Computed values

* HfTaC2 in R3m: rVV10 (remark: doubtful: it includes the strain energy of another functional's geometry) formation energy -0.3 eV per atom
* Rb4GaTaF12 in P-3m1: PET-MAD-S 1.6 (machine-learned potential) shear modulus (Hill average) 12.51 GPa, Young's modulus (Hill average) 31.23 GPa, elastic constant C11 50.99 GPa, elastic constant C12 18.02 GPa, elastic constant C13 10.62 GPa, elastic constant C33 23.02 GPa
* Fe4CoNi3 in I4/mmm, No. 139: PBEsol lattice constant a 4.962 Å, lattice constant c 6.977 Å, density 8.863 g/cm³, mean distance to the nearest neighbour 2.474 Å, shortest distance from Ni to its first shell of neighbours 2.474 Å, longest distance from Ni to its first shell of neighbours 2.481 Å
* Ga2AlSb3 in P3m1: HSE06@PBE theoretical band gap 1.1 eV
* MgCdZn3Se5 in R3m, No. 160: LDA (remark: doubtful: it includes the strain energy of another functional's geometry) formation energy -0.7 eV per atom
* Al4PAsSb2 in I-4, No. 82: MACE-MPA-0 (machine-learned potential) lowest optical phonon at the zone centre (negative if imaginary) 82.51 cm⁻¹
* ZnSiN2 in P-6m2, at 1.5 GPa: LDA theoretical band gap 0.0 eV
* SnSi3O8 in Immm, No. 71, -2% isotropic strain within the (001) plane: HSE06@PBE theoretical smallest direct gap 5.777 eV
* TaSiC2 in R3m, No. 160: vdW-DF (remark: doubtful: it includes the strain energy of another functional's geometry) formation energy 0.0 eV per atom
* RuTi in Pm-3m, No. 221, using the RuAl cell parameters: PET-MAD-S 1.6 (machine-learned potential) (remark: without LO-TO splitting) highest zone-center phonon frequency 267 cm⁻¹
* LuGa3O6 in Cm: PBEsol (remark: doubtful: it relaxed to a cell whose proportions differ from the given one's by over 8%) bulk modulus 139 GPa
* Na2CaOF2 in P4/mmm, +0.5% uniaxial strain along [001]: PET-MAD-S 1.6+D3(BJ) (machine-learned potential) energy relative to the unstrained cell 0.203 meV/atom, uniaxial stress, positive in tension 0.813 GPa
* RuRhCo2 in P3m1, No. 156, +1.5% isotropic strain within the (0001) plane: PET-OMat-S (machine-learned potential) energy relative to the unstrained cell 7.450 meV/atom, mean in-plane stress, positive in tension 6.112 GPa
* PtNi2 in Cmcm, No. 63: r²SCAN (remark: doubtful: it includes the strain energy of another functional's geometry) energy relative to the I4/mmm order -38.73 meV/atom
* YScAl2O6 in I-42m, No. 121: PBEsol volume 10 Å³ per atom
* zirconium ditelluride, 2D slab: HSE06@PBE electron affinity 4.8 eV